DFT results

According to DFT-LDA, AlS [I4/mmm] has a calculated band gap of 0.31 eV.